Simulation summary

Task: estimate the r²SCAN+rVV10 result for a Si atom (in SiH; bonded to H, and to 3 Ir of the surface) of the adsorbed product of the step SiH3* → SiH2* + H* (earlier: SiH4 dissociates at its bond to H) on bare Ir(111) slab (surface concentration Γ = 0.98 nm⁻²) (remark: one H had left the Si atom beforehand, which the equation doesn't show; the product may have lower forms).
Answer: d_Si-H 1.48 Å, minimum Si–Ir bond distance to the substrate 2.30 Å, Si-Ir bond length to surface (max) 2.34 Å and height z (z = 0 at the top heavy atom of the adsorbate-free surface) 1.8 Å